Computed values

At the DFT (r2SCAN) level, the O-H pair (O(i)–H(i)) in beta-gallia (space group C2/m, monoclinic) (net spin 1 μB at charge 0 and 0 μB at charge -1, in a metastable form at charge 0) (remark: one charge is never the lowest (negative U)) shows a mass-weighted displacement ΔQ between charge states 0 and -1 of 4.46 amu^½ Å and a largest single-atom relaxation between charge states 0 and -1 of 0.50 Å.

At the hybrid DFT (HSE06) level, a N interstitial (N(i)) in wurtzite aluminum nitride (space group P63mc, hexagonal) (net spin 1 μB at charge +2 and 2 μB at charge +1) shows a mass-weighted displacement ΔQ between charge states +2 and +1 of 2.41 amu^½ Å and a largest single-atom relaxation between charge states +2 and +1 of 0.33 Å.

At the HISS level, a substitutional W dopant (WC) in cubic diamond (carbon) (net spin 0 μB at charge +2 and 1 μB at charge +1) shows a mass-weighted displacement ΔQ between charge states +2 and +1 of 7.13 amu^½ Å and a largest single-atom relaxation between charge states +2 and +1 of 0.50 Å.

According to hybrid DFT (HSE06), W on Si's site in 3C-SiC (space group F-43m) (net spin 1 μB at charge +1 and 2 μB at charge 0) has a mass-weighted displacement ΔQ between charge states +1 and 0 of 0.58 amu^½ Å and a largest single-atom relaxation between charge states +1 and 0 of 0.05 Å.